| crystal | system | theory | remark | result |
|---|---|---|---|---|
| gas-phase abstraction Ru(chd)(CO)3 + Cl → Ru(cyclo[CH2CHCHCHCHCH])(CO)3 + HCl | chd: 1,3-cyclohexadiene | ωB97X-D3(BJ) | - | length of the first reactant's carbon–hydrogen bond undergoing reaction 1.10 Å; Mayer bond order (MBO) of the reactive C–H bond in the first reactant 0.94; q_Hirshfeld(Ru) in the first reactant 0.28 e; Hirshfeld charge of the reaction-site C atom in the first reactant -0.08 e |
| gas-phase reaction between SiH₂Cl₂ and CF₃ yielding SiHCl₂ and CHF₃ by abstraction | - | ωB97X-D3(BJ) | - | C–H internuclear separation for the new bond in the second-listed product 1.10 Å; Mayer bond order of the new C-H bond in the second product 0.99; Hirshfeld charge on C in the second product 0.21 e |
| reactant complex of the gas-phase abstraction Ru(C6H6)(chd) + NH2 → Ru(cyclo[CH2CHCHCHCHCH])(C6H6) + NH3 | doublet; chd: 1,3-cyclohexadiene | ωB97X-D3(BJ) | - | C–H distance (bond broken in the reaction) 1.10 Å; carbon-hydrogen bond order from Mayer analysis for the bond that the reaction breaks 0.94; d(N–H) for the bond formed by the reaction 5.40 Å; Mayer bond order of the new N–H bond made by the reaction 0.00 |
| gaseous CHClI⁻ | singlet, anion of: chloroiodomethyl radical | ωB97X-D3(BJ) | - | r(C-H) 1.102 Å; r(C-Cl) 1.859 Å; r(C-I) 2.254 Å; Cl–C–H valence angle 99 deg; Cl–C–I valence angle 105 deg; H–C–I valence angle 96 deg |
| transition state of the gas-phase abstraction Ru(cymene)(chd) + OH → Ru(cyclo[C(C(CH3)2)CHCHC(CH3)CHCH])(chd) + H2O | doublet path; chd: 1,3-cyclohexadiene, cymene: p-cymene | ωB97X-D3(BJ) | - | breaking C–H bond length 1.41 Å; MBO(C–H) for the breaking bond 0.45; forming O–H bond length 1.24 Å; Mayer's bond order for the nascent oxygen-hydrogen bond 0.46 |
| reactant complex of the gas-phase abstraction Ir(EtCp)(cod) + OH → Ir(cyclo[C(CHCH3)CHCHCHCH])(cod) + H2O | doublet; cod: 1,5-cyclooctadiene | ωB97X-D3(BJ) | - | C–H distance (bond broken in the reaction) 1.10 Å; carbon-hydrogen bond order from Mayer analysis for the bond that the reaction breaks 0.94; d(O–H) for the bond formed by the reaction 4.24 Å; Mayer bond order of the new O–H bond made by the reaction 0.00 |
| gaseous CHF3⁻ | doublet, in loosely held pieces, anion of: trifluoromethane | ωB97X-D3(BJ) | the ion is at best metastable | r(C-H) 1.200 Å; minimum C-F distance 1.369 Å |
| gas-phase abstraction Ir(MeCp)(chd) + CH3 → Ir(cyclo[C(CH2)CHCHCHCH])(chd) + CH4 | chd: 1,3-cyclohexadiene | ωB97X-D3(BJ) | - | length of the first reactant's carbon–hydrogen bond undergoing reaction 1.10 Å; Mayer bond order (MBO) of the reactive C–H bond in the first reactant 0.96; q_Hirshfeld(Ir) in the first reactant 0.15 e; Hirshfeld charge of the reaction-site C atom in the first reactant -0.11 e |
| the reactant complex of the gas-phase abstraction Ru(dmbd)(CO)3 + NH2 → Ru(CH3C(CH2)C(CH2)CH2)(CO)3 + NH3 | doublet; dmbd: 2,3-dimethylbutadiene | ωB97X-D3(BJ) | - | C–H distance (bond broken in the reaction) 1.10 Å; carbon-hydrogen bond order from Mayer analysis for the bond that the reaction breaks 0.95; d(N–H) for the bond formed by the reaction 2.64 Å; Mayer bond order of the new N–H bond made by the reaction 0.00 |
| vapor-phase oxidative addition (OA) step Co(CO)₂(NO) + CH₄ → CoH(CH₃)(CO)₂(NO) | - | ωB97X-D3(BJ) | - | bond distance d(C–H) (reactant 2, reacting bond) 1.10 Å; Mayer bond order of the reacting C-H bond in the second reactant 1.00; net atomic charge of C in the second reactant from Hirshfeld analysis -0.17 e |
| an intermediate of the gas-phase oxidative addition W(CO)5 + CH4 → WH(CH3)(CO)5 | singlet, with both the old and the new bonds, off the path | ωB97X-D3(BJ) | - | C–H distance (bond broken in the reaction) 1.12 Å; carbon-hydrogen bond order from Mayer analysis for the bond that the reaction breaks 0.88; d(W–C) for the bond formed by the reaction 2.76 Å; Mayer bond order of the new W–C bond made by the reaction 0.20; d(W–H) for the bond formed by the reaction 2.19 Å; Mayer bond order of the new W–H bond made by the reaction 0.11 |
| gaseous CH2⁻ | doublet, anion of: methylene | ωB97X-D3(BJ) | - | distance from central C to ligand H 1.123 Å; bond angle ∠(H–C–H) 102 deg |
| transition state of the gas-phase abstraction Ir(EtCp)(cod) + OH → Ir(cyclo[CH2CH2CHCHCH2CHCHCH])(EtCp) + H2O | doublet path; cod: 1,5-cyclooctadiene | ωB97X-D3(BJ) | - | breaking C–H bond length 1.18 Å; MBO(C–H) for the breaking bond 0.74; forming O–H bond length 1.43 Å; Mayer's bond order for the nascent oxygen-hydrogen bond 0.28 |
| the reactant complex of the gas-phase abstraction Ir(acac)(CO)2 + CH3 → Ir(CH3C(O)CHC(CH2)O)(CO)2 + CH4 | doublet; acac: acetylacetonate | ωB97X-D3(BJ) | - | C–H distance (bond broken in the reaction) 1.10 Å; carbon-hydrogen bond order from Mayer analysis for the bond that the reaction breaks 0.95; d(C–H) for the bond formed by the reaction 3.88 Å; Mayer bond order of the new C–H bond made by the reaction 0.00 |
| gaseous CH3C(CH3)O | - | PBE0-D3(BJ) | - | C-H bond distance 1.09 Å; C-C distance 1.51 Å; C-O bond distance 1.21 Å |
| gas-phase abstraction Ru(chd)(CO)3 + H → Ru(cyclo[CH2CHCHCHCHCH])(CO)3 + H2 | chd: 1,3-cyclohexadiene | ωB97X-D3(BJ) | - | length of the first reactant's carbon–hydrogen bond undergoing reaction 1.10 Å; Mayer bond order (MBO) of the reactive C–H bond in the first reactant 0.94; q_Hirshfeld(Ru) in the first reactant 0.28 e; Hirshfeld charge of the reaction-site C atom in the first reactant -0.08 e |
| gas-phase abstraction Ru(PhEt)(chd) + OH → Ru(cyclo[C(CHCH3)CHCHCHCHCH])(chd) + H2O | PhEt: ethylbenzene, chd: 1,3-cyclohexadiene | ωB97X-D3(BJ) | - | length of the first reactant's carbon–hydrogen bond undergoing reaction 1.10 Å; Mayer bond order (MBO) of the reactive C–H bond in the first reactant 0.94; q_Hirshfeld(Ru) in the first reactant 0.32 e; Hirshfeld charge of the reaction-site C atom in the first reactant -0.07 e |
| Rh(acac)(CO) + CH₄ → RhH(acac)(CH₃)(CO) (gas-phase oxidative addition) | acac: acetylacetonate | ωB97X-D3(BJ) | a species has a lower, rearranged form | C···H distance for the cleaved bond in the product 2.38 Å; Mayer bond order of the broken C-H bond in the product 0.05; interatomic distance R(Rh-C) of the newly created bond in the product 2.04 Å; Mayer bond order of the product's new rhodium–carbon bond 1.02; interatomic distance R(Rh-H) of the newly created bond in the product 1.50 Å; Mayer bond order of the product's new rhodium–hydrogen bond 0.96 |
| transition state of the gas-phase abstraction Ir(EtCp)(cod) + CH3 → Ir(cyclo[C(CHCH3)CHCHCHCH])(cod) + CH4 | doublet path; cod: 1,5-cyclooctadiene | ωB97X-D3(BJ) | - | breaking C–H bond length 1.29 Å; MBO(C–H) for the breaking bond 0.54; forming C–H bond length 1.41 Å; Mayer's bond order for the nascent carbon-hydrogen bond 0.50 |
| gaseous CH3NCNCH3 | - | PBE0-D3(BJ) | - | C-H bond distance 1.09 Å; shortest C-N bond length 1.210 Å; maximum C-N bond length 1.44 Å |
| gaseous CHCl3⁺ | doublet, cation of: trichloromethane | ωB97X-D3(BJ) | - | r(C-H) 1.087 Å; shortest central atom–ligand distance d(C–Cl) 1.691 Å; max. central atom-ligand distance d(C-Cl) 1.789 Å; smallest ∠(Cl–C–Cl) 88 deg; maximum Cl–C–Cl valence angle 116 deg; Cl-C-H bond angle (min.) 110 deg |
| the gas-phase abstraction Si(CH3)3(N(CH3)2) + CH3 → Si(CH2)(CH3)2(N(CH3)2) + CH4 | - | ωB97X-D3(BJ) | - | length of the first reactant's carbon–hydrogen bond undergoing reaction 1.10 Å; Mayer bond order (MBO) of the reactive C–H bond in the first reactant 0.92; Hirshfeld charge of the reaction-site C atom in the first reactant -0.24 e |
| gaseous CHClBrI | name: bromochloroiodomethane | ωB97X-D3(BJ) | - | r(C-H) 1.083 Å; r(C-Cl) 1.752 Å; r(C-Br) 1.919 Å; r(C-I) 2.117 Å; Br–C–Cl valence angle 111 deg; Br–C–H valence angle 107 deg |
| gaseous CH3 | - | PBE0-D3(BJ) | - | C-H bond distance 1.08 Å |